Calculated properties

DFT-HSE06 predicts that a substitutional Sr impurity at the Ga site in GaN (charge 0, spin 1/2, about Cs symmetry) has a combined contribution of all gallium atoms to the net spin magnetisation of -0.02 electrons, a combined contribution of all nitrogen atoms to the net spin magnetisation of 0.97 electrons and a combined contribution of all strontium atoms to the net spin magnetisation of 0.05 electrons. DFT-HSE06 gives a substitutional Rh impurity at the Ga site in beta-Ga₂O₃ (charge +2, spin 1, on the Ga site with 6 O at a mean 2.00 Å, about Cs symmetry) a combined contribution of all gallium atoms to the net spin magnetisation of 0.00 electrons, a combined contribution of all oxygen atoms to the net spin magnetisation of 0.92 electrons and a combined contribution of all rhodium atoms to the net spin magnetisation of 1.08 electrons. DD-PBE0 on HSE06 geometries predicts that the Mg–vacancy complex (Mg_{Ga}–V_{P}) in GaP (charge +1, spin 1/2, about C3v symmetry) (remark: this charge is never the stable one) has a combined contribution of all gallium atoms to the net spin magnetisation of 0.62 electrons, a combined contribution of all magnesium atoms to the net spin magnetisation of 0.14 electrons and a combined contribution of all phosphorus atoms to the net spin magnetisation of 0.24 electrons. PBEsol on HSE06 geometries gives the Ga–Nb complex (Ga_{Zr}–Nb_{Zr}) in monoclinic ZrO₂ (space group No. 14) (charge -1, spin 1/2, about C1 symmetry) a combined contribution of all gallium atoms to the net spin magnetisation of 0.01 electrons, a combined contribution of all niobium atoms to the net spin magnetisation of 0.65 electrons, a combined contribution of all oxygen atoms to the net spin magnetisation of 0.22 electrons and a combined contribution of all zirconium atoms to the net spin magnetisation of 0.12 electrons. DFT-HSE06 predicts that Ga on Hf's site next to La on Hf's site in HfZrO4 (space group Pc) (polar orthorhombic phase, Hf and Zr in alternate (001) planes, charge -1, spin 1/2, about C1 symmetry) (remark: this charge is never the stable one) has a combined contribution of all gallium atoms to the net spin magnetisation of -0.01 electrons, a combined contribution of all hafnium atoms to the net spin magnetisation of -0.01 electrons, a combined contribution of all lanthanum atoms to the net spin magnetisation of 0.02 electrons, a combined contribution of all oxygen atoms to the net spin magnetisation of 1.01 electrons and a combined contribution of all zirconium atoms to the net spin magnetisation of -0.01 electrons. PBEsol on HSE06 geometries gives the Ga–S complex (Ga_{Si}–S_{O}) in α-quartz SiO₂ (space group No. 154) (charge 0, spin 1/2, about C1 symmetry) a combined contribution of all gallium atoms to the net spin magnetisation of -0.01 electrons, a combined contribution of all oxygen atoms to the net spin magnetisation of 0.26 electrons, a combined contribution of all sulfur atoms to the net spin magnetisation of 0.74 electrons and a combined contribution of all silicon atoms to the net spin magnetisation of 0.01 electrons.